Li2Y2MgHfZr3N8 (space group P1); DFT-r2SCAN; volume 13.3 Å³/atom
SrPtPH (space group P2_13); r²SCAN+rVV10; density 7.71 g/cm³; energy above competing phases 105 meV/atom; cohesive energy 4.35 eV/atom; states at Fermi level 0.34 per eV per atom